r2SCAN meta-GGA gives CaIn₈ (No. 139) a Ca-3d N(EF) per eV per Ca atom of 0.28, an In-5s N(EF) per eV per In atom of 0.12 and an In-5p N(EF) per eV per In atom of 0.29.
r2SCAN meta-GGA predicts that Sr2AgAu6Si (C2/m) has a plasma frequency ωp of 4.00 eV, a vF,rms of 6.35 ×10⁵ m/s, a bulk resistivity × electron mean free path of 20.8 ×10⁻¹⁶ Ω m², a plasma frequency along the direction where it is lowest of 3.03 eV, a maximum plasma energy ħω_p of 4.82 eV and a figure of merit ρλ along the optimal transport axis of 15.4 ×10⁻¹⁶ Ω m².